Within r²SCAN+U+rVV10, NaFe₂I₂Br₆ (P1̄, triclinic) is found to have a principal EFG component Vzz at the I site of 55.1 ×10²¹ V/m², an I quadrupolar asymmetry parameter ηQ of 0.92, a magnitude of the I quadrupole coupling constant of 916 MHz and a maximum iodine nuclear quadrupole resonance (NQR) frequency of 245 MHz.
Sc₂PdSi₃ (Fmmm, orthorhombic) was studied in DFT (r2SCAN), where its principal EFG component Vzz at the Pd site equals 5.41 ×10²¹ V/m², its Pd quadrupolar asymmetry parameter ηQ equals 0.03, its magnitude of the Pd quadrupole coupling constant equals 86.3 MHz and its maximum palladium nuclear quadrupole resonance (NQR) frequency equals 25.9 MHz.
Within DFT (r2SCAN), MgHf₂O₅ (Cmcm, orthorhombic) is found to have a principal EFG component Vzz at the Mg site of 0.96 ×10²¹ V/m², a Mg quadrupolar asymmetry parameter ηQ of 0.24, a magnitude of the Mg quadrupole coupling constant of 4.64 MHz, a maximum magnesium nuclear quadrupole resonance (NQR) frequency of 1.38 MHz, a principal EFG component Vzz at the Hf site of -9.52 ×10²¹ V/m² and a Hf quadrupolar asymmetry parameter ηQ of 0.66.
Within DFT (r2SCAN), La₅FeAg₂ (Pbam, orthorhombic) is found to have a principal EFG component Vzz at the Fe site of 10.6 ×10²¹ V/m², a Fe quadrupolar asymmetry parameter ηQ of 0.17, a principal EFG component Vzz at the Ag site of 5.10 ×10²¹ V/m² and an Ag quadrupolar asymmetry parameter ηQ of 0.98.
Na₂SiO₂(OH)₂·4H₂O (P1̄, triclinic) was studied in r²SCAN+rVV10, where its principal EFG component Vzz at the Si site equals -2.97 ×10²¹ V/m² and its Si quadrupolar asymmetry parameter ηQ equals 0.55.
Within DFT (r2SCAN), Ta10Ga6N (P-31m) is found to have a principal EFG component Vzz at the Ga site of -7.40 ×10²¹ V/m², a Ga quadrupolar asymmetry parameter ηQ of 0.83, a magnitude of the Ga quadrupole coupling constant of 30.6 MHz, a maximum gallium nuclear quadrupole resonance (NQR) frequency of 17.0 MHz, a principal EFG component Vzz at the N site of 0.24 ×10²¹ V/m² and a N quadrupolar asymmetry parameter ηQ of 0.00.
Sr₃Pt₄Sn₄ (I4̄3m, cubic) was studied in DFT (r2SCAN), where its principal EFG component Vzz at the Sr site equals -7.39 ×10²¹ V/m², its Sr quadrupolar asymmetry parameter ηQ equals 0.00, its magnitude of the Sr quadrupole coupling constant equals 54.5 MHz, its maximum strontium nuclear quadrupole resonance (NQR) frequency equals 9.08 MHz, its principal EFG component Vzz at the Sn site equals -2.02 ×10²¹ V/m² and its Sn quadrupolar asymmetry parameter ηQ equals 0.00.
Within DFT (r2SCAN), β-Rb₂CO₃ is found to have a principal EFG component Vzz at the C site of 3.09 ×10²¹ V/m² and a C quadrupolar asymmetry parameter ηQ of 0.03.